DFT results

Sb2Se2Te (space group R3m) (+1.2% uniaxial strain along [1-100]) was studied in r2SCAN+D3(BJ), where its mean transverse normal strain equals -0.380 %.

HgCd5Se4Te2 (space group P3m1) (+3% strain applied along the [11-20] axis) was studied in r2SCAN meta-GGA, where its mean transverse normal strain equals -1.103 %.

ZnMgS2 (space group I-42d) (+2% strain applied along the [110] axis) was studied in HSE06 hybrid DFT, where its mean transverse normal strain equals -0.666 %.

Within r2SCAN meta-GGA, Zn3HgSe2Te2 (space group P3m1) (+1.5% strain applied along the [11-20] axis) is found to have a mean transverse normal strain of -0.440 %.

AlAgZr (space group P-6m2) (+1.5% strain applied along the [0001] axis) was studied in r2SCAN meta-GGA, where its mean transverse normal strain equals -0.430 %.

Within r2SCAN meta-GGA, Si5C (space group P-6m2) (-1% strain applied along the [1-100] axis) is found to have a mean transverse normal strain of 0.222 %.

Ba4N2HI (space group R-3m) (+0.75% strain applied along the [0001] axis) was studied in r2SCAN meta-GGA, where its mean transverse normal strain equals -0.166 %.

Within r2SCAN meta-GGA, Ga2In3N4As (space group R3m) (+1.5% strain applied along the [0001] axis) is found to have a mean transverse normal strain of -0.354 %.

WRu2Ni (space group P4/mmm) (+1% uniaxial strain along [001]) was studied in r2SCAN meta-GGA, where its mean transverse normal strain equals -0.388 %.

CuAlS2 (copper aluminum disulfide) (space group P63/mmc) (+2.4% strain applied along the [11-20] axis) was studied in r2SCAN meta-GGA, where its mean transverse normal strain equals -0.447 %.

Au4Nb (space group I4/m) (-1.6% strain applied along the [001] axis) was studied in r2SCAN meta-GGA, where its mean transverse normal strain equals 0.699 %.

Within r2SCAN+D3(BJ), GaIn2TeSe2 (space group P3m1) (-1.6% strain applied along the [11-20] axis) is found to have a mean transverse normal strain of 0.416 %.